DFT results

YCu9Sn2 (space group P4/mbm), (110) surface
functional: r2SCAN
surface energy: 1.39 J/m²